Simulation summary

cubic CuZn3Te4 in P-43m, (110) in-plane biaxial strain of +2% / r²SCAN / mass density: 5.694 g/cm³ / ⟨dNN⟩: 2.603 Å / shortest Te–neighbor distance in the first coordination shell: 2.573 Å / maximum first-shell Te–neighbour separation r_max: 2.660 Å / lattice strain Δd/d0 of the (110) planes: -2.020 %
triclinic CoSnCl5F in P1, under 1 GPa / HISS / calculated band gap: 4.4 eV
cubic K2TiRuC6 in Fm-3m / r²SCAN / density of states N(E) averaged over approximately EF ± 0.2 eV: 0.460 states/eV per atom
pirquitasite (AZTS) in I-4 / PET-MAD-S 1.6 (machine-learned potential) / average volume per atom: 23 Å^3/atom
rhombohedral NbWTi2C4 in R3m / PET-OMAD-S (machine-learned potential) / bulk modulus: 275 GPa
SrAl2S4 in I422, +0.8% biaxial strain in the (110) plane / r²SCAN / unit cell dimension a: 7.505 Å / unit-cell parameter c: 5.942 Å / mass density: 2.678 g/cm³ / ⟨dNN⟩: 2.393 Å / shortest Sr–neighbor distance in the first coordination shell: 3.174 Å / maximum first-shell Sr–neighbour separation r_max: 3.195 Å
trigonal AgCaYF6 in P3 / r²SCAN / average volume per atom: 13 Å^3/atom
rhombohedral dibismuth tritelluride / HSE06+D3(BJ) / calculated smallest direct gap: 0.610 eV [expt.: smallest direct gap = 0.18 eV]